First-principles data

[PBE] Cu2LaSi2 [I4/mmm], (100) surface plane, 4.1 Å thick film (remark: doubtful: it includes the strain energy of another functional's geometry): surface energy = 1.37 J/m2